DFT results

DFT-r2SCAN gives ordered SnSe₀.₅Te₀.₅ (Pmn2₁) (+0.8% axial strain in the [100] direction) a hole mass (harmonic mean over directions) of 0.193 m_e.

v2-sregTM gives Sr2Sc2O5 (P4/mmm) (on the lattice of Sr2Lu2O5) (remark: doubtful) a hole mass (harmonic mean over directions) of 1.261 m_e.

PBEsol+D3 predicts that K2NiF4-type calcium orthogermanate (I4/mmm) (biaxially strained by -0.75% in the (100) plane) has a hole mass (harmonic mean over directions) of 1.224 m_e.

DFT-PBEsol gives Sc3FeO6 (Cmc21) (remark: not the ground state; doubtful: two programs disagree under PBEsol) a hole mass (harmonic mean over directions) of 3.572 m_e.